First-principles data

[DFT-PBEsol] Ti3Hf2C2N3 in Cm, #8: V/N = 10.5 Å3/atom
[DFT-PBE] Ba2Bi2O2Se3 in C2/m, #12, -0.75% uniaxial strain parallel to [010]: computed electronic band gap = 1.32 eV
[DFT-PBE] MgCdZn3O5 in R3m, #160, (10-10) in-plane biaxial strain of -1.5%: strain along the (10-10) plane normal = 1.641 %
[mBJ] Pb4Sn2Bi2O13 in Imm2, #44: computed min. direct gap = 2.104 eV
[DFT-PBE] V5Co4As4 in I4/m, #87: a-axis length = 9.713 Å, c-axis length = 3.600 Å
[DFT-PBEsol] Cs2Sn2Cl3Br3 in Pmm2, #25: directionally averaged hole effective mass (harmonic mean) = 0.045 m_0
[DFT (LDA)] WPBr in P-6m2, #187, keeping the WPI lattice: N(E) within ~0.2 eV of E_F = 0.967 states/eV per atom
[DFT-PBE] Zr3Ti5Si8 in Pmm2, #25, under 4 GPa: maximum distance from Si to its first-shell neighbors = 3.196 Å, volume change = -3.246 %
[r2SCANh] anti-K2NiF4-type Sr4Sb2O: computed min. direct gap = 1.959 eV
[PBE+D3(BJ)] SnSeTe in P3m1, -2.25% uniaxial strain along [1-100]: a-axis length = 4.049 Å, c-axis length = 5.638 Å, mass per unit volume = 6.670 g/cm³, mean NN distance = 2.875 Å, minimum first-shell coordination distance d_min of Te = 2.960 Å, maximum distance from Te to its first-shell neighbors = 3.286 Å
[SCAN] ZrTaN2 in P-6m2, #187: computed electronic band gap = 0.00 eV
[DFT-PBE] FeZn13 in C2/m, #12, (001) in-plane biaxial strain of -2% (remark: doubtful): elastic strain energy = 6.313 meV atom⁻¹